Calculated properties

Mo₃LiO₄ (space group Cmmm), P = 20 GPa
functional: WC
density of states within about 0.2 eV of the Fermi level: 0.465 states/eV per atom

WNbGe₂Si₂ (space group Cm), -2% (001) biaxial strain
functional: PBE+SOC
density of states within about 0.2 eV of the Fermi level: 0.281 states/eV per atom

RuCrCN (space group P63mc)
functional: r2SCAN+rVV10
density of states within about 0.2 eV of the Fermi level: 0.666 states/eV per atom

ordered FeSe₀.₅Te₀.₅ (space group Pmmn), uniaxially strained by -2.4% along [001], zero transverse strain
functional: DFT-PBEsol
density of states within about 0.2 eV of the Fermi level: 0.946 states/eV per atom
spin polarisation near the Fermi level: -12.99 %
largest spin moment on one atom: 1.444 μB
energy relative to the unstrained cell: 4.593 meV/atom
uniaxial stress, positive in tension: -3.909 GPa

orthorhombic SnAg₃, +1.5% (001) biaxial strain
functional: DFT-PBE
density of states within about 0.2 eV of the Fermi level: 0.273 states/eV per atom
mean in-plane stress, positive in tension: 1.269 GPa

CoNi3Ge2Si2 (space group P4mm), +1.6% uniaxial strain along [001]
functional: DFT-PBEsol
density of states within about 0.2 eV of the Fermi level: 0.218 states/eV per atom
energy relative to the unstrained cell: 2.622 meV/atom
uniaxial stress, positive in tension: 4.338 GPa

WRuO₅ (space group Amm2)
functional: DFT (r2SCAN)
density of states within about 0.2 eV of the Fermi level: 0.244 states/eV per atom

NiHfGe₅ (space group P4/mmm)
functional: DFT-PBEsol
density of states within about 0.2 eV of the Fermi level: 0.652 states/eV per atom

CdAu (space group P6̄m2)
functional: DFT-PBE
density of states within about 0.2 eV of the Fermi level: 0.322 states/eV per atom
shear modulus (Hill average): 16.87 GPa
Young's modulus (Hill average): 47.29 GPa
elastic constant C11: 81.85 GPa
elastic constant C12: 67.10 GPa
elastic constant C13: 88.41 GPa

MnBaGe₂ (space group I4/mmm)
functional: DFT-PBEsol
density of states within about 0.2 eV of the Fermi level: 0.722 states/eV per atom
largest spin moment on one atom: 2.534 μB

NbTaCN (space group P6₃mc), -0.8% (0001) biaxial strain
functional: LAK
density of states within about 0.2 eV of the Fermi level: 0.280 states/eV per atom

TiGeSi (space group Fdd2)
functional: DFT (r2SCAN)
density of states within about 0.2 eV of the Fermi level: 0.344 states/eV per atom